Calculated properties

- α-NiS (P6₃/mmc), start: r²SCAN: spin-polarised G0W0@r2SCAN (with r2SCAN+U's spin-orbit coupling added) G0W0 quasiparticle band gap including spin-orbit coupling (r2SCAN starting point) 1.19 eV, energy separation between spin-up and spin-down conduction band minima from single-shot GW on r2SCAN with SOC 0.00 eV, energy of the lowest unoccupied d level above the conduction band minimum (G0W0 on r2SCAN, with SOC) 0.00 eV